rhombohedral KPt2Sn2 [R-3m, No. 166]
functional: rev-vdW-DF2
theoretical density: 7.98 g cm⁻³
DOS at EF: 0.553 per eV per atom

rhombohedral Cu6GeTe2 [R-3m, No. 166]
functional: rev-vdW-DF2
theoretical density: 7.68 g cm⁻³
DOS at EF: 0.402 per eV per atom

cubic LuCoRuSn [F-43m, No. 216], no spin
functional: r2SCAN meta-GGA
theoretical density: 11.53 g cm⁻³
cohesive energy per atom: 4.97 eV per atom
DOS at EF: 0.13 per eV per atom

orthorhombic Co4NiRh [Amm2, No. 38]
functional: r2SCAN meta-GGA
theoretical density: 9.74 g cm⁻³
ΔE vs. competing phases: 21 meV per atom
cohesive energy per atom: 4.83 eV per atom
DOS at EF: 0.74 per eV per atom